DFT results

spin-polarized r2SCAN+rVV10 on geometries relaxed without spin gives an orthorhombic (Pca2_1) ZrO₂(001) ferroelectric capacitor with Ti-terminated TiN(111) electrodes at zero bias (8 cation planes thick, rock-salt TiN strained to fit the film, abrupt single-domain model, polarization counted from cubic fluorite, with 1/2 N added for each outermost cation at its top interface, at the top electrode) (remark: the same calculation in r2SCAN+rVV10 missed its lab check; a band edge is near the Fermi level in r2SCAN+rVV10, so carriers may spill into the film; electrons in the film probably pin an interface's barrier; includes any change in the interface's bonding) a change in the electron barrier on polarization switching (pointing away from the electrode minus toward it) of 0.41 eV.

RPBE on r2SCAN+rVV10 geometries gives a shorted capacitor of polar (Pca21) Hf0.5Zr0.5O2 (001) between Mo(110) electrodes (8 cation planes thick, ordered alloy, bcc Mo strained to fit the film, abrupt single-domain model, polarization counted from cubic fluorite, with Y in place of all the outermost cations and 1/2 O removed for each outermost cation at its top interface, at the bottom electrode) (remark: the same calculation in r2SCAN+rVV10 missed its lab check; includes any change in the interface's bonding) a change in the electron barrier on polarization switching (pointing away from the electrode minus toward it) of 0.07 eV.